First-principles data

wurtzite AlN alloyed with Be and Hf at 16.7% and 16.7% of the cation sites, respectively, stress-free, one quasi-random Al32Be8Hf8N48 cell; HSE; κ_⊥ (static, perpendicular to c, fixed strain): 10.18; static dielectric constant along c at fixed strain: 14.44
O-vacancy defect near the interface of an amorphous HfO2 film on amorphous In2O3, 0.0 Å into the amorphous HfO2 from interface 1, total charge +2, reaction: H in the O vacancy + H on a nearby anion → the vacancy + H2; HSE06 + transition-state theory with a kT/h prefactor (remark: one path at one site in one model; the start differs between HSE06 and r2SCAN; not checked against measurements); log10 k_f (k_f in s⁻¹, ZPE-corrected) at 125 °C: -0.7; log10 k_f (k_f in s⁻¹, ZPE-corrected) at 400 °C: 5.1
HfO2-on-SiO2 dielectric stack on the (110) surface of silicon, O atom (bonded to 1 Si at 1.63 Å and 2 Hf at 2.20 to 2.26 Å; 2.9 Å from the defect's centre; 0.4 Å into the amorphous SiO2 from the SiO2/HfO2 interface nearest the channel's lower face) at interstitial O (charge -2; 0.8 Å into the amorphous HfO2 from the SiO2/HfO2 interface nearest the channel's lower face) in a stack; HSE06 ΔSCF (remark: atoms' shifts narrowly missed their lab check; one small model of the interface; includes a wider rearrangement of the stack); defect-induced shift in the O 1s binding energy of the same atom: -1.00 eV
SrIrP (P213), r2SCAN structure; PBEsol + Boltzmann transport with a constant relaxation time (remark: the same calculation in r2SCAN missed its lab check on Hall coefficients for a constant mean free path); ordinary R_H at 295 K (low-field limit, negative if electron-like): 13.2 ×10⁻¹⁰ m³/C
transformation of Si(OH)3(OHf(OH)3) into P(O)(OH)2(OHf(OH)3) by aqueous H3PO4 with Si(OH)4 as the by-product, undissociated molecules at 1 mol/L in pure water, no explicit solvent; LC-ωPBE-D3(BJ)/SMD//B3LYP-D4 (remark: checked against only a few measurements); free energy of reaction ΔG_r (T = 25 °C): -11.5 kJ/mol
gas-phase reaction cyclo[CH(CH3)CH2CH2CH2CH2CH2] → cyclo[C(CH3)CH2CH2CH2CH2CH2] + H; a collision-limit estimate on ωB97M(2)//PBE0-D3(BJ) with Lindemann falloff (remark: not checked against measurements); upper bound on the rate constant as log10(k/s⁻¹), 300 °C, 100 Pa N2: -19.8
Σ5 (740)/(810)[001] asymmetric tilt grain boundary in diamond-cubic Si; r²SCAN (remark: from thin grains and few k-points, so it can be tenths of an eV off); highest occupied state energy referenced to the bulk valence-band maximum: -0.12 eV; lowest empty level relative to the bulk CBM: 0.15 eV
the reaction CH3C(O)CHCCH2* → CH3C(CH)O* + CH2C* on Si-terminated NiSi2(111); harmonic transition-state theory on optB88-vdW//rev-vdW-DF2 (remark: the same calculation in rev-vdW-DF2 missed its lab check on barriers); log10(k_1/s⁻¹), forward step, T = 200 °C: -1.4; log10(k_1/s⁻¹), forward step, T = 300 °C: 1.2; log10(k_1/s⁻¹), forward step, T = 400 °C: 3.0; log10(k_rev/s⁻¹) at 300 °C, per site at unit coverages: 5.5; log10 γ at 300 °C, γ = reaction probability per gas-surface collision: 0.0
surface reaction AlH(N(CH3)2)(ads) → Al(N(CH3)2)(ads) + H(ads) on Mo(110); r2SCAN+rVV10//rev-vdW-DF2 (remark: this method puts whole depositions too far uphill; a bond is so stretched that an adsorbate may be little more than its pieces); reaction energy E_rxn, non-interacting separate adsorbates: -0.27 eV
isolated neutral Na–Ge atom pair, lowest electronic state found; scalar-relativistic r2SCAN; energy separation of the two lowest-lying electronic configurations found at an internuclear distance of 1.6 Å: 0.50 eV; energy separation of the two lowest-lying electronic configurations found at an internuclear distance of 1.8 Å: 0.96 eV; energy separation of the two lowest-lying electronic configurations found at an internuclear distance of 2.4 Å: 0.90 eV
the aqueous cleavage of the Mo-O bond of MoO2(OH)-OMoO2OH (a cluster model of MoO3) by OH⁻, 3 further explicit waters, etchant at 1 mol/L, hydrolysis; ωB97M-V/SMD//B3LYP-D4 (remark: this method missed its lab check; the metal has fewer neighbors than in many solids, so may react far more easily than its film; the metal may hold too few waters; ωB97M-V's barriers on metals are below measured ones; forms with a further bridge, which can be much lower, were left out); Δ‡G at 25 °C (greatest increase from the reactants or any preceding local minimum): 24.7 kJ/mol; log10(k_Eyring/s⁻¹) per bond at 25 °C with 1 mol/L etchant: 8.5
InGaZnO4 with an amorphous structure, In atom (bonded to 5 O; 2.78 Å from the defect) at interstitial H (charge -1; as H on metal; nearest metals Zn at 1.7 Å, In at 1.8 Å, Zn at 2.8 Å, In at 2.8 Å and Ga at 2.9 Å); r²SCAN (remark: not checked against measurements; a learned potential made the glass; usually not the lowest form at this charge; without the cell's charged background, about 0.2 eV higher per unit of positive charge; with the core hole its sign may differ); initial-state In 1s core-level binding energy shift relative to the In average in the defect-free film: -0.10 eV; In 1s binding energy shift in the initial-state approximation, relative to the same atom without the defect: -0.06 eV
clean W(110), reaction iPrOH → OiPr* + H* (by O-H scission; iPrOH = isopropanol), 1.13 nm² cell; rev-vdW-DF2//r2SCAN+rVV10 (remark: not checked against measurements); ΔE_rxn (separated reactants → adsorbed products, surface annealed): -2.54 eV
isolated neutral Ga–In atom pair, lowest electronic state found, relative to the separate atoms; scalar-relativistic r2SCAN (remark: not checked against measurements); interatomic potential at 1.3 Å: 42.76 eV; interatomic potential at 1.4 Å: 27.38 eV; interatomic potential at 1.5 Å: 17.52 eV; interatomic potential at 1.6 Å: 11.06 eV; interatomic potential at 1.8 Å: 3.900 eV; interatomic potential at 2 Å: 0.666 eV
an isolated pair of neutral N and Se atoms, lowest electronic state found, classical scattering by the repulsive part of the potential, by centre-of-mass energy; scalar-relativistic MP2 (remark: not checked against measurements; less sure, as one determinant describes the pair poorly); transport cross section at 300 eV: 1.41 Å²; transport cross section at 1000 eV: 0.648 Å²; transport cross section at 3000 eV: 0.284 Å²
HI on Ru(0001)-(1×1)-H with H in fcc hollow sites, coverage 0.99 per nm², intact; r2SCAN+rVV10; shortest nonbonded I···Ru distance between adsorbate I and surface Ru: 4.12 angstrom; largest-magnitude change in I-H bond length on adsorption (signed): 0.008 angstrom
amorphous Al2O3 surface at a coverage of 7.2 OH per nm², N atom (bonded to 2 H and N; donating an H bond to O) of intact adsorbed N2H4, coverage 0.90 per nm²; r2SCAN ΔSCF on r2SCAN+rVV10 geometries (remark: one small patch, and a learned potential made the glass; the surface is metastable, as it has a lower form); N 1s XPS peak position on a binding-energy scale zeroed at the adsorbate-free surface's vacuum level and calibrated with one measured line: 406.24 eV
otherwise H-covered Ge(001)-(2×1) with an in-plane strain of −1.5%, reaction Cl* + H* → HCl(g) (recombinative desorption) with one atom from each of two neighbouring top atoms that aren't dimerised (GeH-Cl and GeH-H), 2.48 nm² cell; r2SCAN+rVV10 (remark: not checked against measurements); reaction energy to the separated products: 0.54 eV; reaction energy ΔE before by-product desorption, products adsorbed: 0.38 eV; desorption energy of the gaseous product: 0.16 eV
cubic Y2O3 (Ia-3), interstitial H, charge +1, C1 symmetry; r²SCAN; H-O bond distance at the defect site: 0.990 angstrom; d(H···O) from the defect H to the closest acceptor it faces: 1.899 angstrom; net integrated spin magnetization: 0 Bohr magnetons
the aqueous cleavage of the Si-O bond of Si(CH2Cl)(OH)2-OSiH3 (a cluster model of a low-k film or a silane's monolayer) by OH⁻, 3 further explicit waters, etchant at 1 mol/L, associative path; DLPNO-CCSD(T)/CBS//B3LYP-D4 plus ωB97M-V/SMD solvation (remark: this method missed its lab check); G(reactant complex) − G(separated reactants) at 25 °C: -11.6 kJ/mol; Gibbs free energy of the first transition state (Si-O bond formation and H transfer) relative to the separated reactants at 25 °C: 44.5 kJ/mol; relative Gibbs energy of the intermediate adduct (25 °C, separated reactants taken as zero): 5.5 kJ/mol; ΔG_TS2 relative to the free reactants (Si-O breaking, T = 25 °C): 31.0 kJ/mol; Gibbs free energy of the product complex relative to the separated reactants at 25 °C: -12.6 kJ/mol
amorphous Si3N4 with 4.3 F and 4.3 NH per nm², reaction SiMe3(NMe2) → SiMe3* + NMe2* (opening one of the surface's Si-N bonds; SiMe3(NMe2) = (dimethylamino)trimethylsilane), 1.16 nm² cell, gas at 10 Pa; transition-state theory on optB88-vdW//r2SCAN+rVV10 (remark: r2SCAN+rVV10 missed its lab check on sticking probabilities; its edge-sharing tetrahedra may be unusually reactive; one patch of a glass that a learned potential made; the product can fall back, so it assumes a further step that takes 1 s; the saddle covers only part of the step; the slab has a lower form; with estimated vibrations); log10 of the net rate per site in s⁻¹ at 150 °C, for this reaction in the absence of competing ones: -6.3; log10 of the net rate per site in s⁻¹ at 250 °C, for this reaction in the absence of competing ones: -8.0; log10 of the net rate per site in s⁻¹ at 350 °C, for this reaction in the absence of competing ones: -9.3; log10 of the net rate per site in s⁻¹ at 450 °C, for this reaction in the absence of competing ones: -10.3
amorphous ternary oxide containing gallium and zinc in a mole ratio of 5 to 1, O atom (bonded to 2 Ga and 1 Zn; 2.77 Å from the defect) at an O vacancy (charge +2; the missing O was bonded to 3 Ga; nearest metals Ga at 2.3 Å, Ga at 2.3 Å, Ga at 2.6 Å, Ga at 2.8 Å and Ga at 3.5 Å); LAK on r2SCAN geometries (remark: such values missed their lab check; a learned potential made the glass); ¹⁷O quadrupolar coupling constant C_Q: 4.88 MHz
monoclinic HfO2 (P21/c) alloyed with Ce at 6.25% of the metal sites, clamped to the polar phase's (001) plane at 0% biaxial strain, in its own lowest orientation, one quasi-random Hf30Ce2O64 cell; LDA (remark: not checked against measurements); average low-frequency dielectric constant at constant strain: 18.3; strain-clamped static relative permittivity normal to the film, longest cell axis out of plane and unique twofold axis in plane: 15.4; ⟨ε_∞⟩: 5.17; smallest principal value of ε_r^S (static): 15.1; intermediate principal component of the static permittivity tensor (clamped): 19.3; largest eigenvalue of the static dielectric tensor at fixed strain: 20.5
amorphous ternary oxide containing indium and zinc in a mole ratio of 1 to 1, O atom (bonded to 3 In and 1 Zn; 2.53 Å from the defect) at interstitial H (charge -1; as H on metal; nearest metals In at 1.8 Å, Zn at 1.9 Å, In at 2.5 Å, In at 2.8 Å and Zn at 2.8 Å); HSE06 on r2SCAN geometries (remark: such values missed their lab check; a learned potential made the glass; usually not the lowest form at this charge); ¹⁷O quadrupolar coupling constant C_Q: 1.34 MHz